Within HSE06 on r²SCAN geometries, P63mc 4H-SiC with 2.78% In occupancy of the C sublattice (1.3×10²¹ cm⁻³) (dopants: neutral and periodic, site: hexagonal, neighbors: 4 Si, lattice: undoped r2SCAN, site symmetry: 3m, SOC: off) (remark: not checked against measurements; another form is close in energy, and other methods may prefer it) is found to have a computed mean energy of the second-lowest majority-spin impurity band in the gap (above the valence band edge) of 1.48 eV, a computed bottom of the second-lowest majority-spin impurity band in the gap (above the valence band edge) of 1.28 eV, a computed top of the second-lowest majority-spin impurity band in the gap (above the valence band edge) of 2.09 eV, a filling of the second-lowest majority-spin impurity band in the gap of 100 %, a share on In of the second-lowest majority-spin impurity band in the gap of 30 % and a proportion of the second-lowest in-gap impurity band localised on the neighbours of In (majority spin) of 26 %.
GaN (P63mc) with Si on 2.78% of the N sites (1.2×10²¹ cm⁻³) (periodic array of neutral dopants, at the undoped r2SCAN lattice, no spin-orbit coupling) was studied in HSE06 on r²SCAN geometries (remark: not checked against measurements; the valence band edge is ill-defined), where its computed mean energy of the second-lowest majority-spin impurity band in the gap (above the valence band edge) equals 0.87 eV, its computed bottom of the second-lowest majority-spin impurity band in the gap (above the valence band edge) equals 0.73 eV, its computed top of the second-lowest majority-spin impurity band in the gap (above the valence band edge) equals 1.06 eV, its filling of the second-lowest majority-spin impurity band in the gap equals 100 %, its share on Si of the second-lowest majority-spin impurity band in the gap equals 23 % and its proportion of the second-lowest in-gap impurity band localised on the neighbours of Si (majority spin) equals 26 %.